Within SevenNet-l3i5 (machine-learned potential), Co$_2$Pt$_3$Si$_{10}$ (I4/mmm, no. 139) is found to have a Hill-averaged shear modulus G$_H$ of 22.64 GPa, a VRH Young's modulus of 64.70 GPa, a single-crystal elastic constant C11 of 202.9 GPa, a single-crystal elastic constant C12 of 102.4 GPa, a single-crystal elastic constant C13 of 144.2 GPa and a single-crystal elastic constant C33 of 178.5 GPa.